Relaxed structures from a DFT study of interstitial O near the interface of amorphous ZrO2 on amorphous Al2O3

They can include metastable forms and reference structures, such as a clean host or a free molecule. Learned potentials proposed many of the starting structures, and made any amorphous part.

A periodic cell (Al52O159Zr40), relaxed in r2SCAN:
251
Lattice="11 0 0 0 11 0 0 0 23.5601" pbc="T T T"
Al 3.253 7.14 0.092
O 0.67 4.499 0.177
Zr 10.983 6.54 0.201
Zr 4.593 2.222 0.412
Zr 1.064 9.46 0.401
O 7.047 7.231 0.521
O 2.27 0.145 0.588
O 9.56 3.09 0.572
O 3.692 5.417 0.573
Zr 8.091 1.767 0.824
Zr 4.447 9.98 1.049
O 10.053 8.278 1.076
Zr 7.998 8.901 1.083
O 1.623 7.553 1.299
O 4.347 7.779 1.419
O 8.576 10.921 1.424
O 7.41 4.967 1.598
O 0.819 1.931 1.687
O 6.281 9.823 1.76
Zr 5.331 5.778 1.873
O 4.336 1.045 1.982
O 4.976 3.652 1.991
O 10.174 5.846 2.129
Zr 10.981 3.789 2.192
O 0.72 9.817 2.407
O 6.939 1.603 2.587
O 3.296 9.86 2.72
Zr 2.062 0.59 2.777
O 1.605 4.327 3.073
Zr 10.621 8.056 3.075
O 8.47 8.934 3.132
Zr 2.952 7.918 3.262
Zr 8.268 5.333 3.405
O 3.926 6.137 3.376
O 6.631 6.696 3.377
Zr 7.408 10.779 3.477
Zr 5.177 2.382 3.583
O 9.482 3.602 3.61
O 1.226 7.053 3.933
O 3.294 1.591 4.11
O 9.074 0.733 4.194
O 6.924 3.905 4.219
O 9.376 6.956 4.406
O 0.976 0.752 4.48
O 6.035 9.551 4.46
Zr 2.654 4.992 4.614
O 4.394 3.904 4.699
Zr 7.446 7.938 4.879
Zr 8.35 2.495 5.036
O 10.893 8.966 4.975
O 6.493 1.413 5.135
O 3.416 8.382 5.168
Zr 10.406 10.839 5.529
O 1.8 3.397 5.641
O 8.452 9.683 5.64
O 7.515 5.963 5.699
Zr 2.351 1.415 5.983
Zr 5.811 4.756 5.987
Zr 10.901 7.147 6.067
O 1.598 5.919 6.174
Zr 4.768 9.448 6.151
O 4.165 0.419 6.279
O 10.039 1.961 6.284
O 10.189 5.173 6.297
O 4.155 5.915 6.447
O 7.705 3.45 6.724
O 6.499 8.304 6.668
O 1.321 10.862 6.777
O 4.863 3.256 7.191
Zr 0.738 4.129 7.219
Zr 5.769 1.422 7.433
Zr 8.489 5.245 7.54
O 1.097 8.092 7.457
O 7.797 0.806 7.642
O 9.366 7.335 7.639
Zr 7.822 9.691 7.578
O 9.944 10.458 7.58
Zr 2.877 6.913 7.688
O 1.589 2.331 7.912
O 5.834 10.363 7.923
O 6.425 5.305 7.976
O 3.759 8.758 7.975
Zr 9.564 1.613 8.261
O 10.014 3.734 8.429
Zr 0.776 9.882 8.457
O 1.537 5.464 8.551
O 4.001 1.016 8.864
Zr 5.103 4.221 9.035
O 6.193 2.425 9.224
O 4.109 6.074 9.415
O 0.032 0.75 9.522
O 8.433 9.302 9.489
Zr 4.337 10.068 9.541
O 8.621 5.595 9.568
Zr 2.275 1.795 9.781
O 3.222 3.668 9.775
O 2.221 10.442 9.834
Zr 9.509 7.456 9.894
O 8.945 2.174 10.13
O 5.823 8.516 10.145
O 0.087 8.735 10.055
O 2.313 7.434 10.273
Zr 2.123 5.36 10.499
O 0.84 3.712 10.634
Zr 9.631 4.055 10.614
O 5.87 10.973 10.678
Zr 5.678 1.909 11.131
O 5.62 4.066 11.073
O 10.708 6.076 11.076
Zr 4.519 7.283 11.064
Zr 7.324 9.63 11.177
O 3.749 1.627 11.439
Zr 10.227 0.847 11.468
O 3.719 9.133 11.457
O 8.502 7.852 11.578
Zr 1.6 8.967 11.571
O 1.331 1.445 11.757
O 8.259 0.349 11.943
O 8.281 4.475 12.135
O 3.283 5.937 12.183
O 6.217 6.585 12.191
O 10.205 2.733 12.264
Al 6.559 4.851 12.276
O 10.987 10.111 12.312
Al 0.914 3.177 12.365
Al 2.792 1.24 12.907
Al 10.825 6.291 12.856
O 6.527 2.136 12.952
O 1.182 7.469 13.019
Al 7.614 7.352 13.102
O 7.039 9.105 13.15
O 0.733 4.794 13.194
O 2.153 10.496 13.403
Al 8.168 1.365 13.517
O 2.253 2.9 13.546
O 9.163 6.326 13.67
O 4.314 0.649 13.787
Al 2.796 6.602 13.796
O 9.879 0.765 13.858
O 6.67 4.657 14.036
Al 8.451 4.566 14.128
O 3.597 8.207 14.131
Al 0.37 10.693 14.077
Al 5.673 1.54 14.422
Al 3.621 10.034 14.4
O 8.697 2.84 14.458
O 4.429 5.88 14.599
O 7.095 0.476 14.709
Al 1.574 4.077 14.84
Al 6.944 9.706 14.807
O 6.837 7.327 14.885
O 0.904 1.193 15.126
Al 10.271 2.128 15.103
Al 4.974 7.534 15.136
O 2.001 5.821 15.239
Al 5.436 4.645 15.281
O 5.258 9.516 15.364
O 10.856 9.651 15.406
O 5.237 2.867 15.515
O 10.874 3.836 15.479
O 8.274 9.177 15.836
O 8.46 5.211 15.946
O 3.16 10.822 15.946
Al 8.25 7.302 16.072
O 2.427 3.193 16.181
Al 2.245 1.324 16.271
O 10.018 7.077 16.363
O 9.661 1.232 16.503
Al 10.256 5.181 16.588
Al 9.366 10.427 16.552
Al 0.08 8.457 16.685
O 4.437 7.327 16.794
Al 2.257 6.232 16.981
Al 4.606 10.308 16.979
O 5.849 4.871 17.059
O 5.382 0.812 17.273
Al 5.521 2.495 17.296
O 1.617 7.87 17.352
O 7.277 2.883 17.498
Al 7.654 4.7 17.5
O 0.72 5.486 17.52
Al 8.51 1.67 17.733
O 7.422 7.06 17.667
O 10.35 9.668 17.829
O 8.09 10.979 17.831
O 2.528 1.59 17.984
Al 2.532 3.419 17.97
Al 5.686 7.616 17.956
O 5.794 9.349 18.015
O 9.565 4.393 18.11
O 3.197 5.206 18.09
O 3.484 9.598 18.227
O 2.149 10.252 18.365
O 4.41 3.181 18.601
Al 4.906 5.004 18.649
Al 2.031 8.583 18.925
Al 7.02 10.186 18.924
O 1.143 3.581 19.112
Al 0.104 5.069 19.191
O 9.076 2.058 19.328
O 7.564 5.066 19.273
O 5.339 6.628 19.357
Al 10.646 10.371 19.444
Al 2.502 0.618 19.527
Al 7.981 6.883 19.489
O 9.711 6.704 19.696
O 7.703 8.764 19.729
O 0.685 0.743 19.787
Al 8.781 3.813 19.78
O 0.559 8.935 19.912
O 6.666 0.398 20.249
O 1.084 6.218 20.185
O 2.955 7.907 20.229
Al 0.821 2.438 20.435
O 5.268 4.465 20.472
O 2.603 2.068 20.559
Al 3.897 3.228 20.588
O 9.361 10.759 20.571
Al 8.21 1.275 20.72
O 10.278 4.099 20.741
Al 10.93 7.493 20.651
O 3.65 10.65 20.672
Al 2.634 6.3 21.047
O 7.787 3.041 21.07
Al 5.659 6.086 21.212
O 7.236 6.915 21.226
Al 5.2 0.281 21.379
O 2.925 4.533 21.39
Al 7.192 8.659 21.421
Al 3.884 8.889 21.381
O 5.01 2.211 21.55
O 5.594 9.357 21.605
Al 6.316 3.454 21.841
O 4.273 6.953 21.964
O 0.366 2.393 22.183
O 10.963 8.016 22.342
Al 9.456 10.606 22.324
O 8.413 1.005 22.492
Al 10.28 3.825 22.605
O 6.301 5.049 22.63
O 8.318 9.284 22.616
O 1.892 6.352 22.695
O 9.358 5.464 22.933
O 3.055 8.932 23.044
O 10.997 10.916 23.073
O 5.004 0.318 23.169
Al 2.436 4.544 23.156
Al 1.229 1.528 23.516
O 6.526 2.665 23.488
O 2.713 2.774 23.47
Al 7.691 5.689 23.518

A periodic cell (Al52O159Zr40), relaxed in r2SCAN:
251
Lattice="11 0 0 0 11 0 0 0 23.5601" pbc="T T T"
O 0.738 4.514 0.134
Zr 0.084 6.56 0.12
Zr 4.645 2.268 0.431
Zr 1.155 9.457 0.368
O 9.644 3.081 0.506
O 3.769 5.391 0.507
O 7.089 7.259 0.47
O 2.351 0.141 0.565
Zr 8.159 1.785 0.813
Zr 4.514 9.963 0.994
O 10.13 8.273 1.054
Zr 8.072 8.887 1.087
O 1.694 7.534 1.222
O 4.405 7.752 1.359
O 8.616 10.928 1.418
O 7.483 5.005 1.538
O 0.89 1.928 1.682
Zr 5.388 5.791 1.836
O 6.334 9.799 1.752
O 4.363 1.092 1.993
O 5.046 3.678 1.987
O 10.268 5.854 2.106
Zr 0.04 3.809 2.154
O 0.834 9.774 2.39
O 6.998 1.633 2.584
O 3.398 9.864 2.671
Zr 2.133 0.579 2.771
O 1.656 4.302 3.076
Zr 10.708 8.007 3.053
O 8.53 8.949 3.131
Zr 3.028 7.921 3.199
O 6.7 6.716 3.339
Zr 8.316 5.343 3.354
O 3.992 6.141 3.353
Zr 7.435 10.79 3.415
Zr 5.208 2.401 3.595
O 9.515 3.584 3.551
O 1.336 7.015 3.862
O 3.35 1.559 4.146
O 6.976 3.945 4.208
O 9.065 0.702 4.259
O 9.428 6.943 4.384
O 1.006 0.743 4.458
O 6.112 9.619 4.485
Zr 2.67 5.039 4.604
O 4.417 3.93 4.681
Zr 7.486 7.955 4.878
O 10.982 8.941 4.948
Zr 8.383 2.513 5.029
O 3.493 8.435 5.1
O 6.484 1.483 5.152
Zr 10.456 10.803 5.527
O 1.847 3.423 5.655
O 7.524 6.009 5.717
O 8.577 9.563 5.702
Zr 2.357 1.432 5.984
Zr 5.827 4.784 5.969
Zr 10.876 7.154 6.103
O 1.584 5.945 6.172
Zr 4.784 9.479 6.163
O 10.09 2.008 6.281
O 10.185 5.163 6.291
O 4.154 0.457 6.393
O 4.147 5.935 6.441
O 7.709 3.467 6.714
O 6.502 8.351 6.668
O 1.324 10.868 6.767
O 4.87 3.284 7.182
Zr 0.743 4.128 7.211
Zr 5.813 1.473 7.437
Zr 8.491 5.248 7.547
O 1.111 8.115 7.455
O 7.837 0.836 7.593
Zr 7.833 9.725 7.585
O 9.966 10.493 7.6
Zr 2.87 6.924 7.698
O 9.404 7.301 7.673
O 1.599 2.333 7.949
O 6.423 5.336 7.957
O 3.764 8.776 7.959
O 5.856 10.414 7.969
Zr 9.607 1.638 8.25
O 10.024 3.76 8.457
Zr 0.781 9.899 8.462
O 1.523 5.466 8.551
Zr 5.105 4.257 9.013
O 4.075 1.102 9.094
O 6.234 2.476 9.212
O 4.098 6.089 9.428
O 8.402 9.29 9.485
O 0.054 0.784 9.552
O 8.569 5.595 9.58
Zr 4.334 10.079 9.555
O 3.227 3.667 9.768
O 2.216 10.48 9.821
Zr 2.223 1.817 9.874
Zr 9.475 7.449 9.913
O 0.071 8.715 10.017
O 8.956 2.173 10.123
O 5.781 8.52 10.161
O 2.3 7.432 10.281
Zr 2.14 5.335 10.491
Zr 9.584 4.075 10.64
O 0.865 3.706 10.708
O 5.805 10.964 10.786
Zr 5.5 1.919 11.063
O 5.545 4.069 11.061
O 10.629 6.059 11.105
Zr 4.463 7.31 11.102
Zr 7.291 9.638 11.183
O 3.674 9.161 11.446
Zr 10.17 0.9 11.472
O 3.615 1.705 11.612
O 8.452 7.858 11.594
Zr 1.557 8.973 11.554
O 8.217 0.348 11.939
O 1.232 1.469 11.898
O 8.182 4.462 12.142
O 3.212 5.92 12.207
O 6.144 6.566 12.195
O 10.908 10.099 12.235
O 10.139 2.796 12.284
Al 6.461 4.832 12.282
Al 0.852 3.221 12.467
O 6.385 2.066 12.913
Al 10.745 6.31 12.882
O 1.099 7.505 12.987
Al 2.669 1.26 13.08
Al 7.529 7.345 13.091
O 6.926 9.092 13.134
O 0.645 4.831 13.27
O 2.083 10.434 13.369
Al 8.065 1.354 13.497
O 2.124 2.924 13.745
O 9.058 6.318 13.677
O 9.829 0.755 13.811
Al 2.695 6.618 13.81
O 4.141 0.625 13.982
O 6.541 4.61 14.041
O 3.62 8.156 14.033
Al 0.296 10.631 13.967
Al 8.333 4.54 14.109
Al 5.564 1.516 14.416
O 8.633 2.821 14.437
Al 3.545 9.936 14.393
O 7.007 0.466 14.711
O 4.271 5.846 14.7
Al 6.827 9.696 14.787
Al 1.516 4.21 14.944
O 6.75 7.267 14.855
Al 10.218 2.079 15.082
O 0.827 1.046 15.17
O 1.754 6.048 15.242
Al 4.915 7.504 15.161
Al 5.316 4.611 15.314
O 10.903 9.537 15.302
O 5.186 9.493 15.408
O 5.149 2.833 15.531
O 10.865 3.739 15.554
O 8.229 9.118 15.702
O 8.364 5.143 15.941
Al 8.192 7.214 15.998
O 2.869 10.265 15.989
O 9.966 6.963 16.242
O 9.486 1.143 16.399
Al 0.197 8.182 16.404
O 2.502 4.071 16.489
Al 9.245 10.343 16.45
Al 1.614 0.335 16.568
Al 10.17 5.082 16.619
O 4.476 7.412 16.85
O 5.797 4.892 17.07
Al 2.193 5.935 17.085
Al 4.341 10.154 17.124
O 5.04 0.737 17.308
Al 5.359 2.395 17.28
O 1.663 7.777 17.303
O 7.123 2.747 17.531
Al 7.581 4.552 17.485
O 0.553 5.491 17.632
O 7.45 7.177 17.634
O 10.307 9.399 17.631
Al 8.425 1.576 17.714
O 2.227 1.413 17.788
O 0.221 10.602 17.766
O 8.04 10.851 17.807
Al 2.424 3.162 17.986
O 9.454 4.195 18.031
Al 5.742 7.663 17.981
O 5.594 9.383 18.218
O 2.958 10.025 18.415
O 4.26 3.232 18.496
O 3.155 5.589 18.635
Al 4.862 5.093 18.656
Al 2.123 8.55 18.816
Al 6.973 10.135 18.974
O 1.095 3.492 19.154
O 7.591 5.047 19.223
O 9.085 1.954 19.278
Al 0.064 5.028 19.287
O 5.543 6.66 19.386
Al 2.737 0.422 19.505
Al 7.971 6.859 19.459
Al 10.83 10.445 19.547
O 9.71 6.732 19.648
Al 8.769 3.742 19.725
O 0.625 8.909 19.743
O 7.686 8.739 19.765
O 0.999 0.578 20.071
O 1.034 6.181 20.236
O 3.02 7.92 20.165
O 6.719 0.37 20.274
O 2.839 2.018 20.292
O 5.341 4.453 20.391
Al 1.086 2.314 20.469
Al 4.017 3.24 20.516
Al 10.956 7.519 20.585
O 9.472 10.739 20.577
Al 8.264 1.231 20.715
O 10.181 4.161 20.727
Al 2.708 6.205 20.778
O 3.796 10.608 20.768
O 7.795 2.976 21.011
Al 5.754 6.064 21.18
O 2.967 4.457 21.322
O 7.356 6.862 21.282
Al 3.986 8.823 21.363
Al 5.306 0.261 21.455
Al 7.265 8.605 21.482
O 5.067 2.219 21.557
O 5.687 9.328 21.727
Al 6.381 3.422 21.847
O 4.364 6.939 21.889
O 0.487 2.433 22.131
O 0.049 8.084 22.276
Al 9.539 10.601 22.346
O 8.483 0.992 22.482
Al 10.342 3.854 22.551
O 6.349 5.021 22.596
O 1.988 6.332 22.58
O 8.417 9.275 22.625
O 9.434 5.497 22.925
O 3.13 8.917 23.013
Al 2.495 4.55 23.075
O 0.067 10.96 23.099
O 5.133 0.367 23.223
O 2.767 2.767 23.433
Al 7.746 5.734 23.434
Al 1.283 1.527 23.517
O 6.602 2.671 23.492
Al 3.329 7.106 23.548

A periodic cell (Al52O159Zr40, charge +1, net moment 1 μB), relaxed in r2SCAN:
251
Lattice="11 0 0 0 11 0 0 0 23.5601" pbc="T T T"
Al 3.27 7.115 0.12
O 0.709 4.506 0.153
Zr 0.021 6.551 0.16
Zr 4.638 2.239 0.436
Zr 1.122 9.455 0.393
O 9.61 3.083 0.528
O 7.102 7.253 0.474
O 2.324 0.134 0.585
O 3.729 5.393 0.56
Zr 8.137 1.767 0.826
O 10.115 8.285 1.049
Zr 8.05 8.906 1.064
Zr 4.496 9.964 1.069
O 1.674 7.529 1.272
O 4.384 7.748 1.442
O 8.61 10.919 1.422
O 7.426 4.981 1.584
O 0.859 1.929 1.682
O 6.325 9.794 1.782
Zr 5.342 5.771 1.9
O 4.341 1.057 2.005
O 5.005 3.649 2.005
O 10.208 5.858 2.115
Zr 0.008 3.796 2.166
O 0.783 9.787 2.403
O 6.965 1.593 2.592
O 3.35 9.854 2.737
Zr 2.1 0.583 2.779
O 1.622 4.317 3.073
Zr 10.642 8.037 3.063
O 8.508 8.922 3.12
Zr 2.971 7.915 3.27
Zr 8.29 5.331 3.387
O 3.938 6.128 3.395
O 6.649 6.694 3.374
Zr 7.431 10.762 3.47
Zr 5.192 2.367 3.598
O 9.494 3.593 3.577
O 1.247 7.046 3.917
O 3.312 1.577 4.135
O 9.084 0.733 4.208
O 6.943 3.913 4.215
O 9.383 6.942 4.402
O 0.994 0.735 4.48
O 6.046 9.552 4.467
Zr 2.654 4.988 4.621
O 4.402 3.898 4.696
Zr 7.451 7.933 4.88
Zr 8.359 2.502 5.028
O 10.898 8.956 4.968
O 6.494 1.424 5.151
O 3.425 8.364 5.185
Zr 10.418 10.826 5.522
O 1.803 3.388 5.646
O 8.461 9.671 5.641
O 7.498 5.974 5.717
Zr 2.354 1.409 5.989
Zr 5.808 4.747 5.983
Zr 10.869 7.139 6.07
O 1.562 5.912 6.165
Zr 4.773 9.441 6.158
O 4.166 0.412 6.308
O 10.05 1.985 6.29
O 10.155 5.167 6.295
O 4.127 5.885 6.461
O 7.681 3.452 6.72
O 6.5 8.309 6.674
O 1.321 10.855 6.789
O 4.841 3.24 7.187
Zr 0.707 4.111 7.2
Zr 5.774 1.419 7.425
O 1.074 8.09 7.448
Zr 8.463 5.244 7.547
O 7.801 0.809 7.645
Zr 7.822 9.692 7.581
O 9.94 10.457 7.577
Zr 2.843 6.909 7.672
O 9.345 7.333 7.654
O 1.564 2.325 7.926
O 5.833 10.364 7.947
O 6.395 5.301 7.984
O 3.749 8.743 7.976
Zr 9.566 1.619 8.257
O 9.984 3.749 8.438
O 1.527 5.43 8.537
Zr 0.758 9.874 8.453
O 3.99 1.012 8.916
Zr 5.066 4.213 9.017
O 6.174 2.43 9.223
O 4.064 6.081 9.434
O 0.011 0.744 9.533
O 8.414 9.319 9.508
Zr 4.315 10.043 9.54
O 8.571 5.599 9.583
Zr 2.237 1.772 9.795
O 3.196 3.651 9.802
Zr 9.448 7.459 9.912
O 2.195 10.425 9.852
O 8.947 2.184 10.137
O 5.83 8.505 10.142
O 0.054 8.713 10.052
O 2.167 7.426 10.193
Zr 2.089 5.345 10.483
O 0.796 3.725 10.645
Zr 9.599 4.078 10.624
O 5.785 10.946 10.745
Zr 5.585 1.901 11.103
O 5.583 4.085 11.064
O 10.643 6.083 11.09
Zr 4.588 7.232 11.068
Zr 7.293 9.647 11.199
O 3.68 9.024 11.419
Zr 10.154 0.89 11.465
O 3.679 1.6 11.48
O 8.461 7.875 11.614
Zr 1.555 8.964 11.567
O 1.264 1.461 11.777
O 8.165 0.394 11.913
O 8.257 4.477 12.156
O 3.233 6.003 12.171
O 6.208 6.57 12.213
O 10.173 2.751 12.311
Al 6.537 4.825 12.282
O 10.913 10.112 12.259
Al 0.882 3.199 12.375
Al 2.69 1.241 12.933
O 6.407 2.139 12.945
Al 10.767 6.309 12.865
O 1.124 7.485 13.025
Al 7.568 7.378 13.14
O 0.687 4.821 13.2
O 6.957 9.123 13.178
O 2.1 10.429 13.356
Al 8.043 1.351 13.514
O 2.263 2.977 13.524
O 9.11 6.346 13.701
O 9.721 0.702 13.846
Al 2.74 6.629 13.794
O 4.161 0.682 13.896
O 6.63 4.666 14.047
Al 0.265 10.656 13.992
Al 8.413 4.577 14.138
O 3.53 8.212 14.173
Al 5.562 1.565 14.418
O 8.603 2.836 14.441
Al 3.531 10.022 14.448
O 6.965 0.492 14.724
O 4.382 5.907 14.655
O 0.846 1.247 14.799
Al 1.521 4.099 14.824
Al 6.832 9.72 14.85
O 6.768 7.342 14.921
Al 10.181 2.128 15.005
O 1.959 5.831 15.242
Al 4.903 7.572 15.196
Al 5.407 4.665 15.292
O 10.822 9.674 15.396
O 5.185 2.886 15.538
O 10.818 3.832 15.453
O 5.155 9.529 15.456
O 8.226 9.193 15.813
O 8.433 5.218 15.97
O 2.961 10.768 15.982
Al 2.058 1.312 16.068
Al 8.21 7.323 16.087
O 2.337 3.129 16.199
O 9.629 1.236 16.449
O 9.994 7.088 16.4
Al 9.318 10.438 16.518
Al 10.249 5.18 16.602
Al 0.049 8.488 16.692
O 4.322 7.404 16.869
Al 2.261 6.3 16.964
O 5.838 4.883 17.068
Al 4.314 10.319 17.186
Al 5.459 2.478 17.298
O 1.626 7.945 17.335
O 5.129 0.827 17.378
O 7.221 2.847 17.521
Al 7.636 4.649 17.494
O 0.752 5.452 17.523
O 1.072 1.094 17.556
Al 8.504 1.666 17.717
O 7.359 7.17 17.673
O 10.321 9.717 17.818
O 7.989 10.994 17.775
Al 2.474 3.548 17.942
O 3.194 5.248 18.049
Al 5.626 7.665 18.012
O 2.346 1.473 18.065
O 9.594 4.353 18.098
O 5.565 9.4 18.199
O 2.994 10.094 18.481
O 4.279 3.17 18.551
Al 4.89 5.006 18.634
Al 2.151 8.641 18.888
Al 6.957 10.2 18.924
O 1.171 3.53 19.169
Al 0.12 5.054 19.227
O 7.618 5.1 19.231
O 9.125 2.04 19.297
O 5.319 6.604 19.361
Al 8.029 6.924 19.444
Al 10.714 10.395 19.421
O 9.77 6.786 19.63
Al 2.683 0.379 19.714
O 7.703 8.803 19.71
Al 8.811 3.816 19.763
O 0.674 8.964 19.808
O 0.894 0.563 19.994
O 1.146 6.224 20.153
O 3.057 7.914 20.186
O 6.702 0.396 20.276
O 5.335 4.418 20.398
O 2.769 1.974 20.516
Al 1.012 2.308 20.454
Al 3.98 3.203 20.578
Al 0.018 7.532 20.588
O 9.437 10.776 20.554
Al 8.263 1.264 20.706
O 10.249 4.214 20.739
O 3.767 10.577 20.893
O 7.828 3.023 21.037
Al 2.698 6.297 21.019
Al 5.723 6.059 21.166
O 7.292 6.909 21.169
O 2.983 4.508 21.349
Al 7.282 8.642 21.428
Al 4.002 8.806 21.442
Al 5.324 0.244 21.494
O 5.075 2.204 21.591
O 5.702 9.325 21.721
Al 6.385 3.429 21.857
O 4.333 6.929 21.944
O 0.438 2.419 22.137
O 0.055 8.046 22.287
Al 9.529 10.621 22.313
O 8.456 1 22.483
Al 10.321 3.847 22.567
O 6.359 5.044 22.577
O 8.427 9.275 22.598
O 1.946 6.336 22.661
O 9.394 5.485 22.942
Al 2.476 4.53 23.125
O 3.122 8.897 23.075
O 0.056 10.949 23.085
O 5.149 0.337 23.263
O 2.755 2.759 23.447
Al 1.26 1.517 23.514
O 6.585 2.693 23.514
Al 7.721 5.696 23.508
